{"compound": "amorphous form of InGaZnO4", "system": "In atom (bonded to 5 O and 1 H; to 6 O without the defect; 1.90 Å from the defect) at an O vacancy holding two H (charge 0; as two H on metals; the missing O was bonded to 3 In and 1 Zn; nearest metals Zn at 1.9 Å, In at 2.2 Å, In at 2.2 Å, In at 2.3 Å and Zn at 3.0 Å)", "method": "HSE06 on r2SCAN geometries", "remark": "such values missed their lab check, which had only other elements; a learned potential made the glass", "¹¹⁵In nuclear quadrupole coupling constant (C_Q) [MHz]": -147}